* BaRh2Sn(10-10) (P63/mmc, hexagonal), 7.9 Å thick film: r²SCAN calculated energy band gap 0.0 eV